Calculated properties

With HSE06, we obtain for CsNaSe (space group P4/nmm) a theoretical bandgap energy of 3.11 eV.

Calculations on AlBe4Co (space group F-43m) with PBE yield an E_f of -0.34 eV per atom.

Calculations on Ru7Ti2Sc2As6 (space group Fmmm) with r2SCAN yield a calculated density of 8.60 g cm⁻³, an atomization energy per atom of 5.35 eV per atom and a D(EF) of 0.73 per eV per atom.

Calculations on TlI (space group Fm-3m) with HSEsol yield an E_f of -0.67 eV per atom. Experiment gives TlI (Cmcm) a formation enthalpy of -124.2 kJ/mol, or -0.6436 eV/atom (298 K).